First-principles data

[PBEsol+SOC] tetragonal In2NAs (space group No. 115), (001) in-plane biaxial strain of -1.6%: density of states within about 0.2 eV of the Fermi level = 0.211 states/eV per atom, mean Fermi velocity = 2.962 10⁵ m/s
[DFT (PBEsol)] tetragonal YFe2GeSi (space group No. 107), (001) in-plane biaxial strain of +1.5%: calculated band gap = 0.00 eV